Simulation summary

Task: estimate the r2SCAN meta-GGA result for Nb4W5 (P-3m1).
Answer: cell volume per atom 16.7 Å3/atom

Task: estimate the HISS+SOC result for cubic ordered Zr0.25Ti0.75C (Pm-3m).
Answer: cell volume per atom 10.7 Å3/atom

Q: What does GAM give for tetragonal AgPd5Se (P4/mmm)?
A: The cell volume per atom is 17.4 Å3/atom.

Q: What does SevenNet-l3i5 (machine-learned potential) give for Zn2Al (Cmcm) (remark: doubtful: it relaxed to a cell whose proportions differ from the given one's by over 8%)?
A: The cell volume per atom is 15.9 Å3/atom.